First-principles data

Rh₂SrH₇ [Cmmm] was studied in r²SCAN, where its minimum Rh–H interatomic distance equals 1.71 Å and its minimum Sr–H interatomic distance equals 2.49 Å.

CH₃NdO₇S [P4₃] was studied in r2SCAN+rVV10, where its minimum H–O interatomic distance equals 0.97 Å, its minimum H–C interatomic distance equals 1.10 Å, its minimum C–O interatomic distance equals 1.26 Å, its minimum S–O interatomic distance equals 1.46 Å and its minimum Nd–O interatomic distance equals 2.36 Å.

Re₂SCl₁₂ [P2₁/m] was studied in r2SCAN+rVV10, where its minimum S–Cl interatomic distance equals 2.00 Å and its minimum Re–Cl interatomic distance equals 2.28 Å.

Within r2SCAN+rVV10, YSb₂ [C2/m] is found to have a nearest-neighbour Sb–Sb distance of 2.82 Å and a minimum Y–Sb interatomic distance of 3.09 Å.

Ti₄CSb₂ [I4/mmm] was studied in r²SCAN, where its minimum Ti–C interatomic distance equals 2.09 Å and its minimum Ti–Sb interatomic distance equals 2.86 Å.

Within r²SCAN, Sn₂Ga₇In₃ [P2/m] is found to have a nearest-neighbour Ga–Ga distance of 2.58 Å, a minimum In–Ga interatomic distance of 2.80 Å and a minimum Ga–Sn interatomic distance of 2.83 Å.

Zn₂YCa [P4/mmm] was studied in r²SCAN, where its minimum Ca–Zn interatomic distance equals 3.11 Å and its minimum Y–Zn interatomic distance equals 3.11 Å.

Within r²SCAN, AuNiNb [C2/m] is found to have a minimum Nb–Ni interatomic distance of 2.57 Å and a minimum Ni–Au interatomic distance of 2.71 Å.

Within r²SCAN, CaSr₃ [Pm-3m] is found to have a minimum Sr–Ca interatomic distance of 4.22 Å and a nearest-neighbour Sr–Sr distance of 4.22 Å.

Ir₃YP₂ [C2/m] was studied in r²SCAN, where its minimum Ir–P interatomic distance equals 2.24 Å, its minimum Y–P interatomic distance equals 2.92 Å and its minimum Y–Ir interatomic distance equals 2.97 Å.

NpCdBi₂O₈ [Cmmm] was studied in r²SCAN, where its minimum Np–O interatomic distance equals 2.03 Å, its minimum Bi–O interatomic distance equals 2.18 Å and its minimum Cd–O interatomic distance equals 2.21 Å.

Within r²SCAN, Mn3Al2Si3 [P-1] is found to have a minimum Mn–Si interatomic distance of 2.29 Å and a minimum Mn–Al interatomic distance of 2.40 Å.

La3Rh4Ga4 [C2/m] was studied in r²SCAN, where its minimum Rh–Ga interatomic distance equals 2.49 Å and its minimum La–Rh interatomic distance equals 3.00 Å.

Within r²SCAN, LaAuGa2Al [Imm2] is found to have a minimum Au–Al interatomic distance of 2.54 Å, a minimum Au–Ga interatomic distance of 2.54 Å and a minimum La–Ga interatomic distance of 3.23 Å.

Within r²SCAN, In₉Cu₄Sc₁₁ [Cmmm] is found to have a minimum Sc–Cu interatomic distance of 2.70 Å, a minimum Cu–In interatomic distance of 2.87 Å and a minimum Sc–In interatomic distance of 2.98 Å.

CaYTeSe [R3m] was studied in r2SCAN+rVV10, where its minimum Y–Se interatomic distance equals 2.91 Å, its minimum Ca–Se interatomic distance equals 2.93 Å and its minimum Y–Te interatomic distance equals 3.07 Å.